First-principles data

We ran SG4 on BaMgPtGe2 (I-4m2) (remark: doubtful: it includes the strain energy of another functional's geometry) and found that its energy of formation is -0.62 eV per atom. We ran PET-OMat-S (machine-learned potential) on Nb3Mo2CrN6 (C2/m) (remark: not the ground state) and found that its energy of formation is -0.70 eV per atom. We ran r2SCAN+rVV10 on LuScC3N6 (R3) (remark: doubtful: it includes the strain energy of another functional's geometry) and found that its energy of formation is -0.91 eV per atom. We ran PBEsol+D3(BJ) on InAlS3 (C2/m) (remark: doubtful: it includes the strain energy of another functional's geometry) and found that its energy of formation is -0.81 eV per atom. When an isolated sheet of MnCr2O8 (P-3) (1-layer slab) is calculated with HSE06 (remark: doubtful: it includes the strain energy of another functional's geometry), the energy of formation is -1.34 eV per atom. We ran LDA on calcium metavanadate (CaV2O6) (C2/m) (remark: doubtful: it includes the strain energy of another functional's geometry) and found that its energy of formation is -2.88 eV per atom. As measured, CaV2O6 (C2/m) has a formation enthalpy of -2330 kJ/mol, or -2.683 eV/atom (298 K). We ran r2SCAN on KLiCrO4 (I-4) and found that its energy of formation is -2.11 eV per atom. We ran r2SCAN+rVV10 on Ca3SiO4Br2 (P-1) (remark: doubtful: it includes the strain energy of another functional's geometry) and found that its energy of formation is -3.12 eV per atom. When HfFeGe (I4/mmm) is calculated with r2SCAN, the energy of formation is -0.56 eV per atom. We ran PBEsol on Ba2HfSe4 (P21/m) and found that its energy of formation is -1.71 eV per atom. When orthorhombic gadolinium scandate is calculated with r2SCAN, the energy of formation is -3.81 eV per atom. We ran BEEF-vdW on Ca6AuZn5 (Cmmm) (remark: doubtful: it includes the strain energy of another functional's geometry) and found that its energy of formation is -0.35 eV per atom. We ran r2SCAN+rVV10 on an isolated sheet of Ga8Te3Se5 (Cm) (1-layer slab) and found that its energy of formation is -0.50 eV per atom. We ran r2SCAN on ScPd2Ni (P4/mmm) (remark: doubtful: it includes the strain energy of another functional's geometry) and found that its energy of formation is -0.68 eV per atom. We ran PBEsol on ScU3Re8 (P3m1) and found that its energy of formation is 0.03 eV per atom. We ran BLYP on RuGeSi (P4/nmm) and found that its energy of formation is -0.06 eV per atom. We ran r2SCAN+SOC on Ba3CaMg (Cmcm) and found that its energy of formation is 0.04 eV per atom. We ran SOGGA on BaSrLi2Bi2Te6 (Pm) and found that its energy of formation is -0.87 eV per atom. When Hf3Ti2W (Cmmm) is calculated with PBEsol, the energy of formation is 0.10 eV per atom. When CsSnSb (C2/m) is calculated with PBEsol, the energy of formation is -0.35 eV per atom. When TaNbAu2 (Cmm2) is calculated with PBEsol, the energy of formation is -0.13 eV per atom. When Nb2PdAl3 (P63/mmc) is calculated with vdW-DF-C09 (remark: doubtful: it includes the strain energy of another functional's geometry), the energy of formation is -0.54 eV per atom. We ran PBEsol on InTaO3 (C2/m) and found that its energy of formation is -2.23 eV per atom. We ran LDA on Mg2AgInS4 (I-42m) (remark: doubtful: it includes the strain energy of another functional's geometry) and found that its energy of formation is -1.06 eV per atom.